Calculated properties

DFT (r2SCAN) predicts that an O vacancy near the Al2O3/In-terminated InP(001) interface (2.5 Å into the amorphous Al2O3 from interface 1, the upper cation-terminated (001) face of InP against Al2O3, at a site bonded to 3 Al) (remark: one site in one model; shallow levels aren't counted; includes a wider rearrangement of the stack; a lower structure may be missing) has a charge state with the lowest formation energy at every Fermi level in the InP gap of 2 e.